{"compound": "ZnPtCoTi(100)", "space_group": "#216", "system": "terminated by a half-occupied layer of TiZn, with CoPt beneath", "method": "r²SCAN", "mean tensile surface stress (τ11 + τ22)/2 [N/m]": 3.3}
{"compound": "CuYLaSi3(111)", "space_group": "#69", "system": "CuSi-terminated, with LaY beneath", "method": "r²SCAN", "mean tensile surface stress (τ11 + τ22)/2 [N/m]": 0.7}
{"compound": "ZrSeS2(102)", "space_group": "#11", "system": "terminated by a half-occupied layer of S, with a half-occupied layer of S, Zr, a half-occupied layer of S, Se, Se, a half-occupied layer of S and Zr beneath", "method": "r²SCAN+rVV10", "mean tensile surface stress (τ11 + τ22)/2 [N/m]": 0.3}
{"compound": "Ho2ReB6", "space_group": "Pbam", "system": "(041) surface, ending in B over 2 B", "method": "r²SCAN", "mean tensile surface stress (τ11 + τ22)/2 [N/m]": 2.3}
{"compound": "Sn3Ti5(10-12)", "space_group": "#193", "system": "Sn-terminated, with Ti beneath", "method": "r²SCAN", "mean tensile surface stress (τ11 + τ22)/2 [N/m]": 0.8}
{"compound": "low-temperature phase manganese bismuthide(10-10)", "system": "Bi-terminated, with 2 Mn beneath", "method": "r²SCAN", "mean tensile surface stress (τ11 + τ22)/2 [N/m]": 0.7}
{"compound": "Bi4SeS5", "space_group": "C2/m", "system": "(201) surface, ending in half a plane of Se over S", "method": "r²SCAN+rVV10", "mean tensile surface stress (τ11 + τ22)/2 [N/m]": 0.3}
{"compound": "Y5Zr3Ni16As12", "space_group": "P-62m", "system": "(10-10) surface, ending in Ni over As", "method": "r²SCAN", "mean tensile surface stress (τ11 + τ22)/2 [N/m]": 0.7}
{"compound": "Cu2Sr2O5(100)", "space_group": "#55", "system": "terminated by a half-occupied layer of O, with SrO beneath", "method": "r²SCAN", "mean tensile surface stress (τ11 + τ22)/2 [N/m]": 0.2}
{"compound": "InSbSe2", "space_group": "R-3m", "system": "(0001) surface, ending in half a plane of In over Se", "method": "r²SCAN+rVV10", "mean tensile surface stress (τ11 + τ22)/2 [N/m]": 0.5}
{"compound": "CaCu5-type Pt5Sr(10-11)", "system": "terminated by a half-occupied layer of Pt, with Pt and SrPt2 beneath", "method": "r²SCAN", "mean tensile surface stress (τ11 + τ22)/2 [N/m]": 1.3}
{"compound": "Y3Ir2PdIn2Sn", "space_group": "Amm2", "system": "(010) surface, ending in half a plane of YPdSn over In", "method": "r²SCAN", "mean tensile surface stress (τ11 + τ22)/2 [N/m]": 1.2}
{"compound": "B19 IrMo(101)", "system": "Mo-terminated, with Ir beneath", "method": "r²SCAN", "mean tensile surface stress (τ11 + τ22)/2 [N/m]": 1.8}
{"compound": "RuMo2B2(010)", "space_group": "#58", "system": "B-terminated, with Ru beneath", "method": "r²SCAN", "mean tensile surface stress (τ11 + τ22)/2 [N/m]": 3.1}
{"compound": "ZrIr2", "space_group": "Fd-3m", "system": "(110) surface, ending in half a plane of Ir over ZrIr", "method": "r²SCAN", "mean tensile surface stress (τ11 + τ22)/2 [N/m]": 1.9}
{"compound": "NdNiGa2", "space_group": "Cmmm", "system": "(131) surface, ending in Ni over Ga", "method": "r²SCAN", "mean tensile surface stress (τ11 + τ22)/2 [N/m]": 0.5}